First-principles data

gas-phase dissociative ionization e⁻ + Ti(NMe2)2(OH)2 → Ti(NMe2)2(OH)⁺ + OH + 2 e⁻ by r2SCAN-D4//ωB97X-D3(BJ) (remark: not checked against measurements) => minimum energy thermochemically required for the reaction at 0 K 10.71 eV